Simulation summary

* V$_3$C (space group #62), (010) surface, 9.8 Å thin film: DFT (PBEsol) WF 4.0 eV